pseudomorphic Al0.25Ga0.75N on GaN(0001), Ga atom (bonded to 3 N at 1.94 Å; 2.0 Å from the defect's centre; 6.1 Å into the Al0.25Ga0.75N from the interface at the N face (000-1) of GaN) at an N vacancy (charge +1; 6.1 Å into the Al0.25Ga0.75N from the interface at the Ga face (0001) of GaN) in a stack; HSE06 hybrid DFT (remark: one small model of the interface; the alloy is an ordered stand-in); intrinsic-atomic-orbital (IAO) charge of Ga (ground state) 0.67 e